Computed values

Hg₂CdO₂ [C2/m, #12] / r2SCAN+rVV10 / formation energy: -0.7 eV per atom